{"compound": "low-density amorphous InGaZnO₄ (5.53 g/cm³)", "system": "O atom (bonded to 1 In, 1 Ga and 1 Zn at 1.85 to 2.10 Å), defect-free, quenched sample 3", "method": "DFT (r2SCAN)", "remark": "such values missed their lab check; a learned potential made the glass", "electric quadrupole coupling constant C_Q of the O-17 nucleus [MHz]": 5.53, "asymmetry parameter η of the electric field gradient tensor": 0.31}